Computed values

AuBaGe₂SiSr in Fmmm was studied in DFT (r2SCAN) (remark: metallic, and in good metals electrons carry most of the heat), where its bulk over shear modulus equals 1.44, its longitudinal sound speed equals 4.22 km/s, its transverse sound speed equals 2.53 km/s, its mean sound speed equals 2.80 km/s, its Debye temperature equals 282 K and its minimum lattice thermal conductivity equals 0.59 W/(m K).
Ge₂Pt₃ in Cmcm was studied in DFT (r2SCAN) (remark: metallic, and in good metals electrons carry most of the heat), where its bulk over shear modulus equals 3.52, its longitudinal sound speed equals 4.16 km/s, its transverse sound speed equals 1.89 km/s, its mean sound speed equals 2.13 km/s, its Debye temperature equals 250 K and its minimum lattice thermal conductivity equals 0.69 W/(m K).
Sr₄Te₅Y in I4/m was studied in r2SCAN+rVV10 (remark: metallic, and in good metals electrons carry most of the heat), where its bulk over shear modulus equals 1.63, its longitudinal sound speed equals 3.85 km/s, its transverse sound speed equals 2.24 km/s, its mean sound speed equals 2.48 km/s, its Debye temperature equals 226 K and its minimum lattice thermal conductivity equals 0.43 W/(m K).
Al₂Ba₃P₄ in C2/c was studied in r2SCAN+rVV10, where its bulk over shear modulus equals 2.20, its longitudinal sound speed equals 4.50 km/s, its transverse sound speed equals 2.39 km/s, its mean sound speed equals 2.67 km/s, its Debye temperature equals 263 K and its minimum lattice thermal conductivity equals 0.57 W/(m K).
LaMgPd₄ in F-43m was studied in DFT (r2SCAN) (remark: metallic, and in good metals electrons carry most of the heat), where its bulk over shear modulus equals 3.40, its longitudinal sound speed equals 4.34 km/s, its transverse sound speed equals 1.99 km/s, its mean sound speed equals 2.25 km/s, its Debye temperature equals 252 K and its minimum lattice thermal conductivity equals 0.66 W/(m K).
Within r2SCAN+U, α-NaFeO2 in R-3m is found to have a bulk over shear modulus of 1.58, a longitudinal sound speed of 7.38 km/s, a transverse sound speed of 4.32 km/s, a mean sound speed of 4.79 km/s, a Debye temperature of 649 K and a minimum lattice thermal conductivity of 1.8 W/(m K).
Y3Te4 in C2/m was studied in r2SCAN+rVV10 (remark: metallic, and in good metals electrons carry most of the heat), where its bulk over shear modulus equals 1.48, its longitudinal sound speed equals 3.74 km/s, its transverse sound speed equals 2.23 km/s, its mean sound speed equals 2.46 km/s, its Debye temperature equals 230 K and its minimum lattice thermal conductivity equals 0.45 W/(m K).
K₃Mo₂NpO₁₀ in P-1 was studied in DFT (r2SCAN), where its bulk over shear modulus equals 1.99, its longitudinal sound speed equals 3.49 km/s, its transverse sound speed equals 1.91 km/s, its mean sound speed equals 2.13 km/s, its Debye temperature equals 244 K and its minimum lattice thermal conductivity equals 0.60 W/(m K).